[RPBE//rev-vdW-DF2] reaction SiH3CH3* → CH3* + SiH3* on Ni-terminated δ-Ni2Si(100) (axes b < a < c) precovered with 7.6 CH3 per nm², A = 1.05 nm² (remark: the layer rearranges into a higher form than its reference, and a lower one may exist; the search may have missed a lower arrangement of the layer; only an estimate, as no saddle converged; the reactant is unbound in this method, so this means little): activation barrier from the adsorbed reactant = 3.51 eV
[rev-vdW-DF2] the reaction N2O* → N2* + O* on Ru(0001) precovered with 2.9 CH2CHCH2 per nm², 1.02 nm² cell (remark: this method missed its lab check on clean surfaces' barriers): activation barrier from the adsorbed reactant = 0.15 eV, reverse activation barrier from the separately adsorbed products = 2.70 eV, energy of the transition state relative to the gas-phase reactant = -1.41 eV
[optB88-vdW//rev-vdW-DF2] reaction Ir(C2H4)2(acac)* → Ir(C2H4)(acac)* + C2H4* on Ir(111) precovered with 15.5 Zn per nm², 1.61 nm² cell, acac: acetylacetonate (remark: the same calculation in rev-vdW-DF2 missed its lab check on clean surfaces' barriers): activation barrier from the adsorbed reactant = 0.83 eV, energy of the transition state relative to the gas-phase reactant = -0.24 eV
[RPBE//rev-vdW-DF2] the reaction Al(acac)Cl* → Al(acac)* + Cl* on Al/Cu-terminated θ-CuAl2(101), acac: acetylacetonate (remark: the top lies below the separated reactants or products): activation barrier from the adsorbed reactant = -0.17 eV
[r²SCAN+rVV10//rev-vdW-DF2] the reaction CHC* → CH* + C* on Rh(100) (remark: the same calculation in rev-vdW-DF2 missed its lab check): activation barrier from the adsorbed reactant = 1.11 eV
[rev-vdW-DF2] reaction Ni(acac)2* → Ni(CH3C(O)CHC(CH2)O)(acac)* + H* on Ni/Si-terminated NiSi(111) precovered with 7.8 Ni per nm², 1.54 nm² cell, acac: acetylacetonate (remark: this method missed its lab check on clean surfaces' barriers): activation barrier from the adsorbed reactant = 1.01 eV, energy of the transition state relative to the gas-phase reactant = -1.88 eV
[r²SCAN+rVV10//rev-vdW-DF2] decomposition of chemisorbed or physisorbed HfI2 to surface-bound HfI and I on Hf/N-terminated HfN(100) (remark: the same calculation in rev-vdW-DF2 missed its lab check; the saddle has no imaginary mode on a rigid slab): activation barrier from the adsorbed reactant = 0.70 eV
[r²SCAN+rVV10//rev-vdW-DF2] reaction Ni(iPr-amd)* → Ni(CH3CH(CH3)NC(CH3)NC(CH3)CH3)* + H* on Al-terminated NiAl(100), iPr-amd: N,N'-diisopropylacetamidinate (remark: the same calculation in rev-vdW-DF2 missed its lab check; the barrier may be too low, as DFT didn't follow the whole path): activation barrier from the adsorbed reactant = 0.60 eV
[rev-vdW-DF2] reaction TiO(CH3CH(CH3)O)2* → TiO(CH3CH(CH3)O)* + CH3CH(CH3)O* on N/Ti-terminated TiN(100) (remark: this method missed its lab check): activation barrier from the adsorbed reactant = 1.98 eV
[RPBE//rev-vdW-DF2] reaction cyclo[CH2CH2CH2CH2CH]* → cyclo[CH2CH2CH2CHCH]* + H* on Al-terminated Ni2Al3(10-11): activation barrier from the adsorbed reactant = 1.09 eV
[RPBE//rev-vdW-DF2] surface reaction SiH4* → SiH3* + H* on silicon-terminated tetragonal MoSi2(112) precovered with 2.4 (CH3)3CN/nm², A = 1.65 nm² (remark: the reactant is unbound in this method, so this means little): activation barrier from the adsorbed reactant = 1.45 eV
[rev-vdW-DF2] surface Al(CH3)2Cl splitting into Al(CH3)Cl and CH3, all adsorbed, on Al/Rh-terminated RhAl(110) precovered with 7.9 CH3 per nm², A = 1.01 nm² (remark: this method missed its lab check on clean surfaces' barriers): activation barrier from the adsorbed reactant = 2.47 eV, energy of the transition state relative to the gas-phase reactant = 1.88 eV
[optB88-vdW//rev-vdW-DF2] reaction TiCpCl3* → Ti(cyclo[CCHCHCHCH])Cl3* + H* on Al-terminated γ-TiAl(110) precovered with 6.6 H per nm², A = 1.37 nm² (remark: the same calculation in rev-vdW-DF2 missed its lab check on clean surfaces' barriers; the layer rearranges into a lower form than its reference; the layer has a lower arrangement that the search missed; counts from the reactant's rearranged layer; the top may be too high, as its layer is in a higher form than the reactant's): activation barrier from the adsorbed reactant = 1.34 eV
[RPBE//rev-vdW-DF2] reaction Ru(C6H6)(chd)* → Ru(cyclo[CH2CHCHCHCHCH])(C6H6)* + H* on Al/Ru-terminated RuAl(110), chd: 1,3-cyclohexadiene (remark: the barrier may be too low, as DFT didn't follow the whole path; the reactant is unbound in this method, so this means little): activation barrier from the adsorbed reactant = 0.54 eV
[r²SCAN+rVV10//rev-vdW-DF2] the reaction HCN* → CN* + H* on Al/Ir-terminated IrAl(110) precovered with 15.6 Al per nm², 1.02 nm² cell (remark: the same calculation in rev-vdW-DF2 missed its lab check on clean surfaces' barriers): activation barrier from the adsorbed reactant = 1.81 eV, energy of the transition state relative to the gas-phase reactant = -0.15 eV, energy of the transition state less that on the clean surface, both relative to the gas = 0.36 eV
[r²SCAN+rVV10//rev-vdW-DF2] reaction ScCp2* → Sc(Cp)* + (Cp)* on Sc/Si-terminated ScSi(010) (axes c < a < b) (remark: the same calculation in rev-vdW-DF2 missed its lab check; DFT didn't follow the whole path): activation barrier from the adsorbed reactant = 1.26 eV
[optB88-vdW//rev-vdW-DF2] the reaction CH2CO* → CHCO* + H* on Cu(111) (remark: the same calculation in rev-vdW-DF2 missed its lab check): activation barrier from the adsorbed reactant = 1.03 eV, energy of the transition state relative to the gas-phase reactant = 0.61 eV
[RPBE//rev-vdW-DF2] reaction Ni(CH2CHCH2)(Cp)* → Ni(CH2CHCH2)* + (Cp)* on Si-terminated NiSi2(111) precovered with 2.6 N(CH3)2 per nm², A = 1.15 nm² (remark: the reactant is unbound in this method, so this means little): activation barrier from the adsorbed reactant = 0.51 eV
[RPBE//rev-vdW-DF2] loss of CH3C(CH2)CH3 from adsorbed Zr(CH3C(CH2)CH3)F3, giving ZrF3* + CH3C(CH2)CH3* on Al-terminated D023-ZrAl3(110): activation barrier from the adsorbed reactant = 1.36 eV
[RPBE//rev-vdW-DF2] the reaction ZrCp2Cl2* → Zr(cyclo[CCHCHCHCH])CpCl2* + H* on Si-terminated ZrSi2(021) (axes c < a < b) (remark: the barrier may be far too high, as the path may not begin at the reactant's lowest pose; the reactant is unbound in this method, so this means little): activation barrier from the adsorbed reactant = 1.25 eV
[rev-vdW-DF2] decomposition of chemisorbed or physisorbed SiCl2 to surface-bound SiCl and Cl on Co/Si-terminated CoSi2(110) (remark: this method missed its lab check): activation barrier from the adsorbed reactant = 0.34 eV, energy of the transition state relative to the gas-phase reactant = -1.83 eV
[RPBE//rev-vdW-DF2] the reaction SiH3CH3* → CH3* + SiH3* on Si-terminated tetragonal WSi2(112) precovered with 16.9 F per nm², 1.24 nm² cell (remark: the surface itself rearranges; the layer rearranges into a lower form than its reference; the layer has a lower arrangement that the search missed; the barrier may be too high, as the path starts above the reactants' lowest state; counts from the reactant's rearranged layer; the top may be too high, as its layer is in a higher form than the reactant's; may include a further rebuilding of the surface; only an estimate, as no saddle converged; the reactant is unbound in this method, so this means little): activation barrier from the adsorbed reactant = 6.79 eV
[rev-vdW-DF2] decomposition of chemisorbed or physisorbed Ti(CH3)2 to surface-bound Ti(CH2)(CH3) and H on Si/Ti-terminated Ti5Si3(0001) (remark: this method missed its lab check; the program warned about an electronic state): activation barrier from the adsorbed reactant = 0.70 eV
[rev-vdW-DF2] reaction SiH2Cl2* → SiHCl2* + H* on Ru/Si-terminated CsCl-type RuSi(110) precovered with 14.4 Si per nm², A = 0.97 nm² (remark: this method missed its lab check on clean surfaces' barriers): activation barrier from the adsorbed reactant = 0.73 eV, energy of the transition state relative to the gas-phase reactant = 0.35 eV